Calculated properties

According to rVV10, 1T-VTe2 (space group P-3m1) (+4.5% shear strain between [1-100] and [11-20]) has a density of states N(E) averaged over approximately EF ± 0.2 eV of 0.731 states/eV per atom, a ⟨vF⟩ of 2.256 10⁵ m/s, a spin polarisation near the Fermi level of 67.81 %, a highest spin moment of any atom of 1.368 μB, an energy relative to the unstrained structure of 1.227 meV/atom and a shearing stress (τ) of 0.547 GPa.